Computed values

monoclinic NiWO4 in P2/c, no. 13, (001) slab, 7.4 Å film; r2SCAN (remark: doubtful: it includes the strain energy of another functional's geometry); surface energy σ 1.5 J m-2
monoclinic Ga2Ge2O7 in C2/c, no. 15; LDA (remark: doubtful: it includes the strain energy of another functional's geometry); ΔHf -1.9 eV per atom
Ga2AlP3 in Imm2, (100) surface, 5.8 Å film; LDA; ionisation energy 5.7 eV
orthorhombic CdCuGeO4 in Pmc2_1, no. 26; PBEsol; ΔHf -1.2 eV per atom